First-principles data

We ran BEEF-vdW on a (11-20) film of Ni₂AgIn₂ (ca. 9 Å thick, outermost silver exchanged for palladium) (remark: doubtful) and found that its density of states N(E) averaged over approximately EF ± 0.2 eV is 0.526 states/eV per atom. We ran OFR2 on Ni3Cu in P4/mmm and found that its density of states N(E) averaged over approximately EF ± 0.4 eV is 1.163 states/eV per atom, its spin polarization around the Fermi energy is -59.01 % and its maximum local spin moment is 0.647 μB. When In₂Al₂Se₃Te in Pm is calculated with AK13, the orientationally averaged electronic relative permittivity εr,∞ is 5.873 and the static refractive index n(0) averaged over directions is 2.424. When SrCaAg in C2/m is calculated with PET-OMat-S (machine-learned potential), the ΔHf is -0.2 eV/atom.